Within PBE+U, the lithium molybdenum fluoride Li2MoF6 (space group P4_2/mnm) is found to have a magnetic moment per atom of 0.22 μB/atom. Within SevenNet-0+D3(BJ) (machine-learned potential), BiIn3O6 (space group R3) is found to have a K_0 of 136 GPa. the scandium lead bismuth oxide ScPb2BiO6 (space group Fm-3m) (using the ScPb2TaO6 cell parameters) was studied in HSEsol, where its calculated energy band gap equals 3.68 eV. Ti8Si5Ge3 (space group C2/m) (biaxial ε_∥ = -2%, (100) plane) was studied in DFT (PBE), where its energy relative to the unstrained structure equals 7.603 meV/atom and its avg. in-plane stress (+ = tension) equals -4.287 GPa. the yttrium indium nitride Y2In3N5 (space group I4/mmm) was studied in PET-OMat-S (machine-learned potential), where its elastic tensor component C44 equals 110.4 GPa, its VRH Poisson's ratio equals 0.235, its longitudinal sound velocity v_l (polycrystalline) equals 6.252 km/s, its S-wave velocity of the polycrystalline material equals 3.680 km/s and its elastic-constant Debye temperature T_D equals 506.3 K. Within DFT (PBEsol), delafossite CuRhO2 (space group R-3m) (-1.5% biaxial strain in the (0001) plane) (remark: doubtful) is found to have a mean high-frequency relative permittivity of 12.41 and a n_∞ (orientational average) of 3.523. SrTi2B2O7 (space group R32) (+3% [11-20] uniaxial strain) was studied in DFT (PBEsol), where its average volume per atom equals 15.7 A^3/atom. Within DFT (r2SCAN), GdLaRu4Si4 (space group Cmmm) (+1% biaxial strain in the (010) plane) is found to have an average DOS within approximately ±0.2 eV of the Fermi level of 0.471 states/eV per atom, a spin polarization P close to the Fermi level of -2.23 % and a maximum local spin moment of 6.826 μB.